Simulation summary

Compound, Symmetry, experimental value, Functional, Density [g/cm³], Energy above competing phases [meV/atom], Cohesive energy [eV/atom]
chalcopyrite ZnSnP2, I-42d, "density = 4.53 g/cm³ (chalcopyrite, from lattice constants)", r²SCAN, 4.52, -26, 3.15